* delafossite CuGaO2 (space group R-3m, #166): Boltzmann equation in r2SCAN+U relative contribution of phonon coherences to the lattice thermal conductivity at 300 K (BTE, r2SCAN+U) 0.53 %, κ_lat anisotropy ratio (max/min) at 300 K from BTE calculations using r2SCAN with a Hubbard U correction 1.72, κ_lat along the lowest-conductivity axis (T = 300 K, BTE, r²SCAN+U) 23.49 W/(m·K), r2SCAN+U BTE mode-averaged phonon linewidth normalized by frequency at 300 K 1.89 %, mean phonon thermal conductivity κ_ph at 300 K calculated using r2SCAN with a Hubbard U correction 29.11 W/(m·K)
* rhombohedral CuFeO2: Boltzmann equation in r2SCAN+U relative contribution of phonon coherences to the lattice thermal conductivity at 300 K (BTE, r2SCAN+U) 0.74 %, r2SCAN+U BTE mode-averaged phonon linewidth normalized by frequency at 300 K 2.03 %
* LiV4O10 (space group P1): Boltzmann equation in r2SCAN+U relative contribution of phonon coherences to the lattice thermal conductivity at 300 K (BTE, r2SCAN+U) 28.83 %, mean fractional phonon linewidth ⟨Γ/ω⟩ at T = 300 K from r²SCAN+U 6.4 %
* MnZrO3 (space group R3c, #161): Boltzmann equation in r2SCAN+U relative contribution of phonon coherences to the lattice thermal conductivity at 300 K (BTE, r2SCAN+U) 6.00 %, r2SCAN+U BTE mode-averaged phonon linewidth normalized by frequency at 300 K 2.60 %
* InMoO4 (space group Cmmm, #65): Boltzmann equation in r2SCAN+U relative contribution of phonon coherences to the lattice thermal conductivity at 300 K (BTE, r2SCAN+U) 2.35 %, mean fractional phonon linewidth ⟨Γ/ω⟩ at T = 300 K from r²SCAN+U 2.3 %
* Sr2VCl6 (space group C2/m, #12): Boltzmann equation in r2SCAN+U+rVV10 relative contribution of phonon coherences to the lattice thermal conductivity at 300 K (BTE, r2SCAN+U) 5.00 %, phonon thermal conductivity anisotropy factor at 300 K (most over least conductive direction, vdW-corrected r2SCAN+U) 2.6, frequency-normalised mean phonon broadening at 300 K in r2SCAN+U with van der Waals interactions 2.1 %
* wolframite-type MnMoO4: Boltzmann equation in r2SCAN+U relative contribution of phonon coherences to the lattice thermal conductivity at 300 K (BTE, r2SCAN+U) 7.67 %, mean fractional phonon linewidth ⟨Γ/ω⟩ at T = 300 K from r²SCAN+U 2.4 %